First-principles data

At the DFT-r2SCAN level, Al4CS4 [I-4] shows a net spin moment of 0.00 μ_B/atom.
According to DFT-PBEsol, B2 NiGa [Pm-3m] has a net spin moment of 0.00 μ_B/atom.
At the r²SCAN+rVV10 level, BiClF2 [R3m] shows a net spin moment of 0.00 μ_B/atom.
According to DFT-r2SCAN, LiSrSnSi [Cmcm] has a net spin moment of 0.00 μ_B/atom.